DFT results

Calculations on AcAl2CrO6 [#15] with r²SCAN+U yield an electron effective mass me* at 4° from a of 2.2 m_e, an effective electron mass in the b direction of 2.6 m_e and an electron effective mass at 4° from the normal to the ab plane of 5.6 m_e.
With r²SCAN+rVV10, we obtain for C17H11NdO11 [#2] an effective electron mass at 9° to the [11−1] direction of 8.3 m_e, an effective electron mass at 19° to the [1−1−1] direction of 9.1 m_e and an electron effective mass me* at 24° from a of 21 m_e.
With r²SCAN+rVV10, we obtain for K2UBr6 [#162] an effective mass of conduction electrons within the a–b plane of 19 m_e and a me* along c of 14 m_e.
With r²SCAN+rVV10, we obtain for K2CaHfSe4 [#10] an effective electron mass in the b direction of 0.23 m_e, a [101]-direction electron mass of 1.3 m_e and an effective electron mass at 5° to the [10−1] direction of 11 m_e.